DFT results

| compound | space group | method | remark | highest Γ-point phonon frequency [cm⁻¹] |
|---|---|---|---|---|
| Hf-Mn-Ga compound Hf$_5$Mn$_4$Ga | P4/mmm | MACE-MPA-0 (machine-learned potential) | without LO-TO splitting | 196 |
| niobium tungsten titanium carbide (Nb$_2$WTiC$_4$) | R3m | PET-OMAD-S (machine-learned potential) | without LO-TO splitting | 691 |